First-principles data

Task: estimate the r²SCAN result for orthorhombic lanthanum disulfide.
Answer: Kurtz–Perry effective second-harmonic generation coefficient dKP 0.00 pm/V and largest nonlinear optical coefficient d with fundamental and second harmonic polarised in the same direction 0.00 pm/V

Task: estimate the r²SCAN result for tetragonal sodium tetrathiostannate in P-421c, tetragonal.
Answer: Kurtz–Perry effective second-harmonic generation coefficient dKP 4.21 pm/V, largest nonlinear optical coefficient d with fundamental and second harmonic polarised in the same direction 5.75 pm/V and Miller's ratio 0.190 pm/V

Task: estimate the r²SCAN result for Zn4TeSe3 in P-43m.
Answer: Kurtz–Perry effective second-harmonic generation coefficient dKP 23.2 pm/V, largest nonlinear optical coefficient d with fundamental and second harmonic polarised in the same direction 31.6 pm/V, refraction index 2.609 and Miller's ratio 0.118 pm/V

Task: estimate the r²SCAN result for monoclinic rubidium sodium aluminum fluoride (Rb2NaAl6F21) in C2, monoclinic.
Answer: Kurtz–Perry effective second-harmonic generation coefficient dKP 0.03 pm/V, largest nonlinear optical coefficient d with fundamental and second harmonic polarised in the same direction 0.05 pm/V and Miller's ratio 0.050 pm/V

Task: estimate the r²SCAN result for tetragonal CuAlGeSe4 in I-4, tetragonal.
Answer: Kurtz–Perry effective second-harmonic generation coefficient dKP 38.1 pm/V, largest nonlinear optical coefficient d with fundamental and second harmonic polarised in the same direction 52.0 pm/V and Miller's ratio 0.099 pm/V

Q: What does r²SCAN give for KNaSnF6 in Pna21?
A: The Kurtz–Perry effective second-harmonic generation coefficient dKP is 0.02 pm/V, the largest nonlinear optical coefficient d with fundamental and second harmonic polarised in the same direction is 0.04 pm/V and the Miller's ratio is 0.028 pm/V.

Q: What does r²SCAN give for ZrSnO4 in I-4m2?
A: The Kurtz–Perry effective second-harmonic generation coefficient dKP is 1.23 pm/V, the largest nonlinear optical coefficient d with fundamental and second harmonic polarised in the same direction is 1.67 pm/V and the Miller's ratio is 0.048 pm/V.

Q: What does r²SCAN give for tetragonal zinc cyanamide in I-42d, tetragonal?
A: The Kurtz–Perry effective second-harmonic generation coefficient dKP is 0.21 pm/V, the largest nonlinear optical coefficient d with fundamental and second harmonic polarised in the same direction is 0.29 pm/V and the Miller's ratio is 0.014 pm/V.

Task: estimate the r²SCAN result for tetragonal yttrium bismuth vanadium oxide (YBiV2O8) in I-4m2, tetragonal.
Answer: Kurtz–Perry effective second-harmonic generation coefficient dKP 2.36 pm/V, largest nonlinear optical coefficient d with fundamental and second harmonic polarised in the same direction 3.22 pm/V and Miller's ratio 0.048 pm/V

Task: estimate the r²SCAN result for monoclinic SrGeS2 in Pm, monoclinic.
Answer: Kurtz–Perry effective second-harmonic generation coefficient dKP 155 pm/V, largest nonlinear optical coefficient d with fundamental and second harmonic polarised in the same direction 277 pm/V and Miller's ratio 0.467 pm/V

Q: What does r²SCAN give for orthorhombic strontium calcium zinc phosphide (SrCaZnP2) in Cmc21, orthorhombic?
A: The Kurtz–Perry effective second-harmonic generation coefficient dKP is 3.88 pm/V, the largest nonlinear optical coefficient d with fundamental and second harmonic polarised in the same direction is 6.30 pm/V and the Miller's ratio is 0.010 pm/V.

Task: estimate the r²SCAN result for chalcopyrite ZnGeP2 in I-42d.
Answer: Kurtz–Perry effective second-harmonic generation coefficient dKP 70.3 pm/V, largest nonlinear optical coefficient d with fundamental and second harmonic polarised in the same direction 96.0 pm/V and Miller's ratio 0.080 pm/V

Task: estimate the r²SCAN result for polar orthorhombic zirconium oxide.
Answer: Kurtz–Perry effective second-harmonic generation coefficient dKP 5.23 pm/V, largest nonlinear optical coefficient d with fundamental and second harmonic polarised in the same direction 9.82 pm/V and Miller's ratio 0.079 pm/V

Task: estimate the r²SCAN result for monoclinic lanthanum tantalum nitride (LaTaN3) in Cm, monoclinic.
Answer: Kurtz–Perry effective second-harmonic generation coefficient dKP 36.0 pm/V, largest nonlinear optical coefficient d with fundamental and second harmonic polarised in the same direction 67.9 pm/V and Miller's ratio 0.072 pm/V

Task: estimate the r²SCAN result for trigonal LaGeSbO6 in P312, trigonal.
Answer: Kurtz–Perry effective second-harmonic generation coefficient dKP 0.70 pm/V, largest nonlinear optical coefficient d with fundamental and second harmonic polarised in the same direction 1.01 pm/V and Miller's ratio 0.036 pm/V

Task: estimate the r²SCAN result for tetragonal ordered BaHf0.125Ti0.875O3 in I4mm, tetragonal.
Answer: Kurtz–Perry effective second-harmonic generation coefficient dKP 10.0 pm/V, largest nonlinear optical coefficient d with fundamental and second harmonic polarised in the same direction 12.0 pm/V and Miller's ratio 0.121 pm/V

Task: estimate the r²SCAN result for monoclinic ordered CdSiAs0.5P1.5 in C2, monoclinic.
Answer: Kurtz–Perry effective second-harmonic generation coefficient dKP 72.3 pm/V, largest nonlinear optical coefficient d with fundamental and second harmonic polarised in the same direction 101 pm/V and Miller's ratio 0.099 pm/V

Task: estimate the r²SCAN result for kesterite Ag2ZnGeS4 in I-4, tetragonal.
Answer: Kurtz–Perry effective second-harmonic generation coefficient dKP 17.3 pm/V, largest nonlinear optical coefficient d with fundamental and second harmonic polarised in the same direction 23.7 pm/V and Miller's ratio 0.105 pm/V

Task: estimate the r²SCAN result for orthorhombic Ag2CdGeS4 in Pna21, orthorhombic.
Answer: Kurtz–Perry effective second-harmonic generation coefficient dKP 11.0 pm/V, largest nonlinear optical coefficient d with fundamental and second harmonic polarised in the same direction 23.8 pm/V and Miller's ratio 0.075 pm/V

Q: What does r²SCAN give for ScGa7N8 in Cm?
A: The Kurtz–Perry effective second-harmonic generation coefficient dKP is 5.28 pm/V, the largest nonlinear optical coefficient d with fundamental and second harmonic polarised in the same direction is 8.06 pm/V and the Miller's ratio is 0.054 pm/V.

Q: What does r²SCAN give for BeCdGe2P4 in I-4?
A: The Kurtz–Perry effective second-harmonic generation coefficient dKP is 60.1 pm/V, the largest nonlinear optical coefficient d with fundamental and second harmonic polarised in the same direction is 82.1 pm/V and the Miller's ratio is 0.073 pm/V.

Q: What does r²SCAN give for Cd5Te4S in R3m?
A: The Kurtz–Perry effective second-harmonic generation coefficient dKP is 43.6 pm/V, the largest nonlinear optical coefficient d with fundamental and second harmonic polarised in the same direction is 84.9 pm/V and the Miller's ratio is 0.175 pm/V.

Q: What does r²SCAN give for LiMgAlH6 in P321?
A: The Kurtz–Perry effective second-harmonic generation coefficient dKP is 0.33 pm/V, the largest nonlinear optical coefficient d with fundamental and second harmonic polarised in the same direction is 0.47 pm/V and the Miller's ratio is 0.016 pm/V.

Q: What does r²SCAN give for orthorhombic Mg2(PO4)Cl in Pna21, orthorhombic?
A: The Kurtz–Perry effective second-harmonic generation coefficient dKP is 0.18 pm/V, the largest nonlinear optical coefficient d with fundamental and second harmonic polarised in the same direction is 0.28 pm/V and the Miller's ratio is 0.040 pm/V.